Compound; Case; Method; Remark; Result
gaseous MnCp(CO)(OH2); name: aqua(carbonyl)(cyclopentadienyl)manganese; B2GP-PLYP-D3(BJ)//ωB97X-D3(BJ); "not checked against measurements; a ground state's spin is unsure; spin-contaminated"; "ionisation energy (vertical) 5.76 eV; adiabatic ionization energy (AIE) 5.18 eV; vertical electron affinity EA_v 0.11 eV; adiabatic electron affinity for forming the anion as weakly bound fragments 0.64 eV"
gaseous Se(OH)(OtBu); name: (tert-butoxo)(hydroxo)selenium; r2SCAN-D4//ωB97X-D3(BJ); not checked against measurements; "ionisation energy (vertical) 8.31 eV; adiabatic ionization energy (AIE) 7.87 eV; adiabatic electron affinity 0.92 eV; vertical photodetachment energy of the anion 2.50 eV"